NH2/a-Al2O3 (7.2 F nm⁻²), molecular adsorption, coverage 0.90 nm⁻²; r²SCAN+rVV10 (remark: one small patch, and a learned potential made the glass; the surface is metastable, as it has a lower form); deformation energy of the surface: 0.36 eV; deformation energy of the adsorbate: 0.04 eV; interaction energy of the deformed adsorbate and surface: -1.90 eV; nonlocal dispersion term of the adsorption energy: -0.09 eV; zero-point energy change on adsorption: 0.14 eV; highest harmonic wavenumber of the adsorbate: 3548 cm-1
HfCp2Cl2 adsorbed on amorphous SiO2 with 4.1 OH per nm², molecular adsorption, coverage 0.69 nm⁻²; r²SCAN+rVV10 (remark: one small patch, and a learned potential made the glass; the surface is metastable, as it has a lower form); deformation energy of the surface: 0.20 eV; deformation energy of the adsorbate: 0.05 eV; interaction energy of the deformed adsorbate and surface: -1.50 eV; nonlocal dispersion term of the adsorption energy: -0.59 eV
N2H4 adsorbed on bare Si(100), with buckled dimers (p(2×2)), coverage 0.85 per nm², intact; r²SCAN+rVV10 (remark: at best metastable, as a reacted form is lower in r2SCAN+rVV10); deformation energy of the surface: 0.20 eV; deformation energy of the adsorbate: 0.14 eV; interaction energy of the deformed adsorbate and surface: -2.23 eV; nonlocal dispersion term of the adsorption energy: -0.17 eV; zero-point energy change on adsorption: 0.10 eV; highest harmonic wavenumber of the adsorbate: 3434 cm-1
benzaldehyde adsorbed on amorphous HfO2 with 6.7 OH per nm², molecular adsorption, coverage 0.84 nm⁻²; r²SCAN+rVV10 (remark: one small patch, and a learned potential made the glass); deformation energy of the surface: 0.22 eV; deformation energy of the adsorbate: 0.04 eV; interaction energy of the deformed adsorbate and surface: -1.66 eV; nonlocal dispersion term of the adsorption energy: -0.56 eV